{"formula": "lutetium disilicate", "sg": "P21/c, monoclinic", "xc": "r2SCAN", "remark": "without LO-TO splitting", "highest phonon wavenumber at q = 0 (without LO–TO splitting) [cm⁻¹]": 1151}